We ran HSE06+D3 on monoclinic SbSe$_2$ (No. 5) and found that its calculated smallest direct gap is 1.394 eV. When hexagonal Lu$_2$CN$_2$O$_2$ (No. 194) (at the lattice parameters of In$_2$CN$_2$O$_2$) is calculated with HSE, the calculated smallest direct gap is 5.416 eV and the hole mass (harmonic mean over directions) is 2.006 m_e.